{"formula": "MnFe2CoBe8", "sg": "P-4m2, no. 115", "xc": "DFT (r2SCAN)", "computed band gap [eV]": 0.00}